| Crystal | System | Functional | Remark | Result |
|---|---|---|---|---|
| vacancy on an O site with F incorporated, near the interface of SiO2 on Si(001) (structure model 3) | 1.8 Å into the a-SiO2 from interface 1 | HSE06 | one site in one model; its depth differs with its charge; this method missed its lab check | E(+1/0) − EV, with EV of Si 0.81 eV; E(0/-1) − EV, with EV of Si 1.07 eV |
| interstitial Cl near the interface of HfO2/SiO2 on Si(001) (model 2) | 1.7 Å into the amorphous SiO2 from interface 4, the lower (001) face of Si against SiO2, bonded to 1 Si at charge +1, bonded to 1 Hf + 1 Si at charge -1 | HISS | one site in one model; its rebonding leaves an atom further out short of a bond; not converged with the cell's size; the same calculation in HSE06 missed its lab check | E(+1/0) − EV, with EV of Si 0.33 eV |
| an N vacancy near the interface of Si3N4 on Si(111) | 0.8 Å into the amorphous Si3N4 from interface 1, at a site bonded to 3 Si | r2SCAN | one site in one model; one charge is only metastable; the same calculation in HSE06 missed its lab check | E(+1/0) − EV, with EV of Si 0.97 eV; E(+1/-1) − EV, with EV of Si 0.86 eV |
| interstitial H near the interface of Al2O3 on Si(001) | 3.7 Å into the Si from interface 1, the upper (001) face of Si against Al2O3, bonded to 2 Si at charge +1, bonded to 1 Si at charge -1 | r2SCAN | one site in one model; the same calculation in HSE06 missed its lab check | E(0/-1) − EV, with EV of Si 0.67 eV |
| O interstitial near the interfaces of a Hf0.5Zr0.5O2/SiO2/Si(001) gate stack | 1.5 Å into the amorphous SiO2 from interface 2, the first interface of SiO2 with Hf0.5Zr0.5O2, bonded to 1 O + 1 Si at charge 0, bonded to 2 Si at charge -2 | TASK | one site in one model; one charge is only metastable; not converged with the cell's size; the same calculation in HSE06 missed its lab check | E(0/-2) − EV, with EV of Si -1.41 eV |
| interstitial H near the interface of ZrO2/SiO2 on Si(001) | 2.7 Å into the amorphous SiO2 from interface 3, the second interface of SiO2 with ZrO2, bonded to 1 O at charge +1, bonded to 1 Si at charge -1 | r2SCAN | one site in one model; not converged with the cell's size; the same calculation in HSE06 missed its lab check | E(+1/-1) − EV, with EV of Si 0.16 eV |
| Si vacancy defect near the (001) Si/Si4O5N2 interface | 1.0 Å into Si from interface 1, site bonded to 1 O and 3 Si | HISS | one site in one model; one charge is only metastable; a nearby site is lower; a lower state of another sort isn't counted; the same calculation in HSE06 missed its lab check | E(0/-1) − EV, with EV of Si 1.56 eV |
| 2H-decorated Si vacancy near the Si2N2O/Si(001) interface | depth in Si = 3.5 Å, relative to interface 1 | TASK | one site in one model; one charge is only metastable; an unsure charge correction; a broken-symmetry spin state; the same calculation in HSE06 missed its lab check | E(+2/+1) − EV, with EV of Si -0.09 eV |
| O vacancy near the interface of Al2O3/SiO2 on Si(001) | 1.4 Å into amorphous SiO2 from interface 4, the lower (001) face of Si against SiO2, site bonded to 2 Si | r2SCAN | one site in one model; one charge is only metastable; includes a wider rearrangement of the stack; the same calculation in HSE06 missed its lab check | E(+2/+1) − EV, with EV of Si -0.10 eV; E(+2/0) − EV, with EV of Si -0.44 eV |
| interstitial H near the interface of HfO2 on Si(001) | 0.1 Å into the amorphous HfO2 from interface 2, the lower (001) face of Si against HfO2, bonded to 1 O at charge +1, bonded to 1 H at charge -1 | HSE06 | one site in one model; a metastable level; its rebonding leaves an atom further out short of a bond; the defect moves or rebonds away from this site; its depth differs with its charge; this method missed its lab check | E(0/-1) − EV, with EV of Si 0.46 eV; energy from the 0/-1 defect level up to the conduction band minimum of silicon 0.67 eV; (0/-1) charge transition level above the a-HfO2 VBM 3.32 eV; (0/-1) charge transition level below the CBM of amorphous HfO2 2.23 eV |